With HSE06 hybrid DFT, we obtain for a neutral gallium vacancy (VGa) in LaCu₃Ga₄ (P4/mmm, No. 123) (32-atom cell, from the pure elements) (remark: doubtful: it includes the strain energy of another functional's geometry) an energy of formation of 1.52 eV.
With r2SCAN meta-GGA, we obtain for Te substituting for Cl in Cs2SnCl4Br2 (I4/mmm) (1 in 16) a substitutional energy of 2.85 eV.
With HSE06 hybrid DFT, we obtain for molybdenum substituting for silicon (MoSi) in orthorhombic MgSiN₂ (Pna2₁, No. 33) (1 in 8) a theoretical energy gap between occupied and unoccupied states of 2.441 eV, a total magnetic moment per cell of 2 μB and a max. atomic spin moment m_s of 1.579 μB.
Calculations on Zn₂Sn₂AsP₂Sb (P1, No. 1) with r2SCAN meta-GGA yield a P–neighbour distance averaged over the 4 closest atoms of 2.463 Å.
Calculations on the (110) surface of Ir5Co4 (I4/mmm) (11.0 Å film) with GGA-PBEsol (remark: not the ground state) yield an E_surf of 3.16 J/m^2.
With r2SCAN+rVV10, we obtain for Fe₃Si₄ (C2/m, No. 12) a formation energy from the elements of -0.08 eV per atom.
Calculations on silver substituting for mercury (AgHg) (site 2 of 2) in MgHgZnS₃ (P3m1, No. 156) (1 in 6) with vdW-DF2 yield a theoretical largest E_g near the Fermi energy of 0.513 eV and a theoretical energy gap between occupied and unoccupied states of 0.000 eV.
With HISS, we obtain for the (11-20) surface of BaMgAsH (P3m1) (9.0 Å film) (remark: doubtful: it includes the strain energy of another functional's geometry) an E_surf of 0.74 J/m^2.
Calculations on hafnium substituting for niobium (HfNb) in SrNbIr (P4/nmm, No. 129) (1 in 8) with rev-vdW-DF2 yield a DOS within ~0.4 eV of E_F of 0.811 states/eV per atom.
Calculations on HfAsP(100) (P4/nmm, No. 129) (10.7 Å film) with HISS (remark: doubtful: it includes the strain energy of another functional's geometry) yield an E_surf of 1.52 J/m^2.
Calculations on Ru substituting for Ir in CrIrGa2 (Fm-3m) (1 in 8) with GGA-PBEsol yield a DOS within ~0.4 eV of E_F of 0.508 states/eV per atom, a spin polarization around the Fermi energy of -26.48 %, a total magnetic moment per cell of 23.38 μB and a max. atomic spin moment m_s of 2.805 μB.
Calculations on In₈GaBi₂ (Immm, No. 71) with HSE06 hybrid DFT yield a theoretical band gap E_g of 0.00 eV.
Calculations on MnRuNiGa(110) (F4̄3m, No. 216) (4.1 Å film) with HSE06 hybrid DFT yield a DOS within ~0.2 eV of E_F of 0.333 states/eV per atom and a max. atomic spin moment m_s of 4.211 μB.
Calculations on the (11-20) surface of Sc2N (R-3m) (9.6 Å film) with HSE06 hybrid DFT yield a DOS within ~0.2 eV of E_F of 0.657 states/eV per atom.
With r2SCAN meta-GGA, we obtain for Ge substituting for Sn in HgSnSe (P3m1) (1 in 9) a lattice parameter along the a axis of 4.178 Å, a cell length c of 5.621 Å, a ⟨d⟩ from the doped site to its 6 NNs of 2.855 Å and a per-atom volume change ΔV/V_0 of -2.620 %.
With r2SCAN meta-GGA, we obtain for Al₃B₂P₄As(010) (Cm, No. 8) (5.3 Å film) an E_surf of 1.05 J/m^2.
With r2SCAN+SOC, we obtain for Sb substituting for Sn in Zr6PdSn2 (P31m) (1 in 6) (remark: doubtful: it includes the strain energy of another functional's geometry) a substitutional energy of -0.70 eV.
Calculations on Nb₂Mo₂S₇Se (Cm, No. 8) with r2SCAN+D3(BJ) yield a DOS within ~0.4 eV of E_F of 0.470 states/eV per atom.
With HSE06 hybrid DFT, we obtain for Hf₂Si(100) (I4/mcm, No. 140) (9.8 Å film) a DOS within ~0.2 eV of E_F of 0.482 states/eV per atom.
Calculations on Hf₆NbC₄N₃ (Cm, No. 8) with HSE06 hybrid DFT yield a DOS within ~0.4 eV of E_F of 0.174 states/eV per atom.
With vdW-DF3-opt2, we obtain for sulfur substituting for nitrogen (SN) (site 1 of 5) in Ta₃Nb₄C₂N₅ (P3m1, No. 156) (20% S) a DOS within ~0.4 eV of E_F of 0.365 states/eV per atom.
Calculations on AgCd₂GaSe₄ (Pm, No. 6) with r2SCAN meta-GGA yield a lattice parameter along the a axis of 6.986 Å, a lattice parameter b of 4.182 Å and a cell length c of 7.458 Å.
With GGA-PBEsol, we obtain for MgLaNi₂Si₂ (P3̄m1, No. 164) (remark: without LO-TO splitting) a top zone-centre optical mode of 358 1/cm.
Calculations on germanium substituting for sulfur (GeS) (site 1 of 3) in 6H-ZnS (1 in 24) with DFT-LDA (remark: doubtful: the moment doesn't fit the electron count, so bands are partly filled on this k-mesh) yield a theoretical largest E_g near the Fermi energy of 0.435 eV and a theoretical energy gap between occupied and unoccupied states of 0.000 eV. Experimentally, undoped ZnS (6H, P63mc) has a band gap of 3.84 eV.